DFT results

gaseous ZrCl3(OSiMe3)⁻, doublet, anion of: trichloro(trimethylsiloxo)zirconium by ωB97X-D3(BJ) -> vibrational zero-point energy 3.226 eV
gaseous Fe(CO)4(PH3)⁺, doublet, cation of: tetracarbonyl(phosphine)iron by ωB97X-D3(BJ) -> vibrational zero-point energy 1.691 eV
gaseous SiI⁺, singlet, cation of: iodosilylidyne radical by ωB97X-D3(BJ) -> vibrational zero-point energy 0.030 eV, harmonic vibrational frequency 484 cm⁻¹
gaseous HfCl(NMe2)⁻, doublet, anion of: chloro(dimethylamido)hafnium by ωB97X-D3(BJ) -> vibrational zero-point energy 2.211 eV